DFT results

compound	symmetry	method	result
LiHoP4O12	C2/c	r²SCAN	m_e* at 12° from the (100) plane normal 0.51 m0; effective electron mass in the b direction 0.53 m0; electron mass 12° off the c-axis 0.57 m0
Rb2MnTeO6	P-31c	r2SCAN+U	in-plane electron effective mass m*_ab 9.3 m0; electron effective mass along the c axis 26 m0
Cs3MoS3	C2/m	r2SCAN+rVV10	electron mass 4° off the c-axis 2.0 m0; effective electron mass in the b direction 2.2 m0; m_e* at 4° from the (100) plane normal 3.4 m0
BaYAgTe3	C2/m	r2SCAN+rVV10	effective electron mass in the b direction 0.30 m0; electron effective mass along the c axis 0.31 m0; conduction-band effective mass along the bc-plane normal 0.84 m0
Y3CmV4O16	C222	r²SCAN	electron effective mass m_e* along the a direction 0.99 m0; effective electron mass in the b direction 1.3 m0; electron effective mass along the c axis 1.4 m0
RbAgCaCl4	P21/m	r2SCAN+rVV10	electron m* at 21° relative to [10−1] 0.52 m0; electron effective mass perpendicular to that direction 0.48 m0
Cs6NiSi2S8	P-1	r2SCAN+rVV10	electron m* at 4° relative to [1−10] 1.1 m0; electron mass 12° off the c-axis 3.3 m0; electron m* at 14° relative to [110] 37 m0
NaTl3Cl6	P21/c	r2SCAN+rVV10	electron effective mass at 6° from the normal to the ab plane 1.2 m0; effective electron mass in the b direction 1.3 m0; electron effective mass in a direction tilted 6 degrees from the a axis 1.5 m0